When Sr2AlBiO6 (I4/m) is calculated with vdW-DF-cx, the calculated band gap is 0.87 eV.

We ran AM05 on GaSn3C3N (Pm, monoclinic) (remark: doubtful) and found that its mean electronic relative permittivity is 9.973 and its long-wavelength refractive index (mean over directions) is 3.158.

We ran SOGGA on lead diselenide (PbSe2) (I4/mcm, tetragonal) (remark: without LO-TO splitting) and found that its highest zone-center phonon frequency is 262 cm-1.

When Ba4BiCl5 (Immm) is calculated with MACE-MPA-0 (machine-learned potential), the volume is 39.5 Å³/atom.

We ran r2SCAN+D3(BJ) on SrMgNBr (R-3m, rhombohedral) and found that its calculated band gap is 2.60 eV.

When indium(II) selenide (InSe) (R-3m, rhombohedral) is calculated with GW (G0W0 from r2SCAN), the calculated band gap is 1.37 eV. In the lab, InSe (phase not stated) shows a band gap of 1.27 eV (single crystal, n-type, long-wavelength photoresponse cut-off, photocurrent spectrum cut-off).

When YCo3B2 (P6/mmm, hexagonal) (P = 10 GPa) is calculated with DFT (r2SCAN), the change in volume is -4.077 %.

When zinc blende beryllia (+1% (110) biaxial strain) is calculated with DD-RSH-CAM, the calculated band gap is 10.80 eV. When unstrained BeO (P63mc) is measured, the band gap is 10.6 eV.

We ran SevenNet-l3i5 (machine-learned potential) on Ru5TiSi4 (P4/mmm, tetragonal) and found that its shear modulus (Hill average) is 60.84 GPa, its Young's modulus (Hill average) is 168.9 GPa, its elastic constant C11 is 332.0 GPa, its elastic constant C12 is 207.4 GPa, its elastic constant C13 is 214.9 GPa and its elastic constant C33 is 319.0 GPa.

We ran GFN1-xTB (tight binding) on NaCl-type gallium(III) nitride (-2% uniaxial strain parallel to [001]) and found that its energy relative to the unstrained cell is 2.602 meV/atom and its uniaxial stress, positive in tension is -3.910 GPa.

When ZnScGaSe3Te (P1, triclinic) is calculated with HSE12, the calculated smallest direct gap is 3.078 eV.

We ran rMS-RPBEl on CaMgIn (P4/nmm, tetragonal) (P = 2 GPa) and found that its volume is 27.5 Å³/atom.

When LaLuNSeF (C2/m, monoclinic) is calculated with DFT (r2SCAN) (remark: doubtful), the mean electron effective mass is 0.73 m_e.

We ran DFT-PBEsol on BaAu2SiTe3Se (P1, triclinic) (-0.8% uniaxial strain parallel to [100]) and found that its lowest optical phonon at the zone centre (negative if imaginary) is 23.04 cm⁻¹.

When Ga5N2As2Sb (R3m, rhombohedral) is calculated with DFT (r2SCAN), the volume is 19.0 Å³/atom.

We ran Stillinger-Weber (force field) on ordered Hg0.25Zn0.75S0.75Se0.25 (R3m, rhombohedral) and found that its lowest optical phonon at the zone centre (negative if imaginary) is 97.57 cm⁻¹.